Simulation summary

When the [Ru(C3H2O4)3]³⁻ anion in water (octahedral, doublet, ligand bound by 6 carboxyl O; ligand, in any protonation state: malonate) is calculated with B3LYP-D4/C-PCM with no outer waters, the d_min(Ru–O_carboxyl) is 2.030 Å and the longest bond distance between Ru and a carboxyl O of the ligand is 2.060 Å.